First-principles data

## LuPoBr in Pmmn
r2SCAN+rVV10 results
enthalpy of formation: -1.55 eV atom⁻¹

## V3Fe5 in Im-3m
DFT (r2SCAN) results
enthalpy of formation: -0.06 eV atom⁻¹

## Y5Ge2Bi in I4/mcm
DFT (r2SCAN) results
enthalpy of formation: -0.88 eV atom⁻¹

## PbNiIO6 in P312
DFT (r2SCAN) results
enthalpy of formation: -0.79 eV atom⁻¹

## BiSbTeO6 in P-31c
DFT (r2SCAN) results
enthalpy of formation: -1.19 eV atom⁻¹

## Ge(N2H6)F6·H2O in Pnma
r2SCAN+rVV10 results
enthalpy of formation: -1.48 eV atom⁻¹

## YPt4Sn12 in Im-3
DFT (r2SCAN) results
enthalpy of formation: -0.38 eV atom⁻¹

## AuRu2O3F6 in Cm
DFT (r2SCAN) results
enthalpy of formation: -1.38 eV atom⁻¹

## Sc2MgIr4In in P4/mmm
DFT (r2SCAN) results
enthalpy of formation: -0.76 eV atom⁻¹

## Ag2Co2NpS6 in C2/m
DFT (r2SCAN) results
enthalpy of formation: -0.72 eV atom⁻¹

## Eu3In2P4 in Pnnm
r2SCAN+rVV10 results
enthalpy of formation: -1.06 eV atom⁻¹

## AgCuRuO4 in Imma
r2SCAN+U results
enthalpy of formation: -0.84 eV atom⁻¹

## RbK2Cu2Cl7 in I4/mmm
r2SCAN+rVV10 results
enthalpy of formation: -1.57 eV atom⁻¹

## Tl2AgBrCl2 in Cmcm
r2SCAN+rVV10 results
enthalpy of formation: -0.86 eV atom⁻¹

## YCuZn4 in Pmma
DFT (r2SCAN) results
enthalpy of formation: -0.28 eV atom⁻¹

## AgHIBr in R3m
r2SCAN+rVV10 results
enthalpy of formation: -0.18 eV atom⁻¹

## Y4RhIr3 in P4/mmm
DFT (r2SCAN) results
enthalpy of formation: -0.88 eV atom⁻¹

## LaScSe2 in R-3m
DFT (r2SCAN) results
enthalpy of formation: -2.00 eV atom⁻¹

## Ca2Pt4AuSi3 in P-4m2
DFT (r2SCAN) results
enthalpy of formation: -0.87 eV atom⁻¹

## Mg3Ag6Ga2 in C2/m
DFT (r2SCAN) results
enthalpy of formation: -0.07 eV atom⁻¹

## Sc2ZrNiIr2Al3 in Amm2
DFT (r2SCAN) results
enthalpy of formation: -0.89 eV atom⁻¹

## VMnRuGe in F-43m
DFT (r2SCAN) results
enthalpy of formation: -0.29 eV atom⁻¹

## Pt2AgGa in P4/mmm
DFT (r2SCAN) results
enthalpy of formation: -0.43 eV atom⁻¹

## Pd5Ag3 in Fmmm
DFT (r2SCAN) results
enthalpy of formation: -0.05 eV atom⁻¹